r2SCAN gives Zr₃Ni₂ (space group No. 71) a density of states at the Fermi energy of 0.86 per eV per atom. r2SCAN predicts that Sr₂Rh₄ZnGa₃ (space group No. 115) has a density of states at the Fermi energy of 0.37 per eV per atom. r2SCAN predicts that PrNiIn (space group No. 189) has a density of states at the Fermi energy of 0.96 per eV per atom. r2SCAN predicts that Ag4SnSb (space group P4mm) has a density of states at the Fermi energy of 0.29 per eV per atom. r2SCAN predicts that MnCuAu2 (space group P4/mmm) has a density of states at the Fermi energy of 0.31 per eV per atom. r2SCAN predicts that Ca₂Rh₄Sn₃Sb (space group No. 115) has a density of states at the Fermi energy of 0.46 per eV per atom. r2SCAN predicts that La₂Pd₄CuP₃ (space group No. 115) has a density of states at the Fermi energy of 0.36 per eV per atom. r2SCAN gives NdNi₂Sb₂ (space group No. 139) a density of states at the Fermi energy of 0.35 per eV per atom. r2SCAN gives HfCoIn (space group No. 63) a density of states at the Fermi energy of 0.38 per eV per atom. r2SCAN gives CoPd₃Zn₄ (space group No. 123) a density of states at the Fermi energy of 0.27 per eV per atom. r2SCAN predicts that AgMnCrS4 (space group Imma) has a density of states at the Fermi energy of 0.13 per eV per atom. r2SCAN predicts that Sc₄Hf₃TiN₈ (space group No. 166) has a density of states at the Fermi energy of 0.26 per eV per atom. r2SCAN gives ScMg₁₄Ag (space group No. 123) a density of states at the Fermi energy of 0.37 per eV per atom. r2SCAN+rVV10 gives Bi5S7 (space group C2/m) a density of states at the Fermi energy of 0.31 per eV per atom. r2SCAN+rVV10 predicts that Fe₃Te₂ (space group No. 72) has a density of states at the Fermi energy of 0.45 per eV per atom. r2SCAN gives Sc₆Mg₇ (space group No. 166) a density of states at the Fermi energy of 1.18 per eV per atom.